Simulation summary

## wurtzite GaN [P63mc], K on Ga's site, charge +1, spin 3/2, about Cs symmetry, nucleus: N with 4 Ga at 1.94 to 1.95 Å, 2.87 Å from the atom with the most spin, mean of 3 alike
HSE06 results
remark: a state with opposed spins is lower; the ground state is unsure
isotropic ¹⁴N hyperfine coupling a: 1.70 MHz
axial ¹⁴N hyperfine coupling b (A∥ = a + 2b): 0.91 MHz
quadrupole coupling eQVzz/h of ¹⁴N: 0.18 MHz
field-gradient asymmetry η: 0.66
net spin on the atom (in its Voronoi cell): 0.047 electrons
net s spin on the atom (in its PAW sphere): 0.002 electrons

## wurtzite AlN, W atom occupying an Al lattice site (W_Al), charge -1, spin 2, about Cs symmetry, nucleus: N with 3 Al at 1.85 to 1.87 Å and 1 W at 2.09 Å, 2.09 Å from the atom with the most spin
HSE06 results
remark: sensitive to the k-mesh
isotropic ¹⁴N hyperfine coupling a: -0.52 MHz
axial ¹⁴N hyperfine coupling b (A∥ = a + 2b): -0.85 MHz
quadrupole coupling eQVzz/h of ¹⁴N: 0.70 MHz
field-gradient asymmetry η: 0.22
net spin on the atom (in its Voronoi cell): 0.155 electrons
net p spin on the atom (in its PAW sphere): 0.031 electrons

## hexagonal BN, O atom occupying a N lattice site adjacent to a C atom occupying a N lattice site (O_N–C_N), at the measured lattice, charge +1, spin 1/2, about Cs symmetry, nucleus: N with 3 B at 1.43 to 1.46 Å, 2.53 Å from the atom with the most spin
r²SCAN on HSE06 geometries results
remark: in a test radical the isotropic part was over 25% off the all-electron value
isotropic ¹⁴N hyperfine coupling a: 1.60 MHz
axial ¹⁴N hyperfine coupling b (A∥ = a + 2b): 1.57 MHz